At the r²SCAN level, MnCoC<sub>2</sub> (Pm) shows an average distance from the Mn site to its 2 nearest neighbors of 2.139 Å.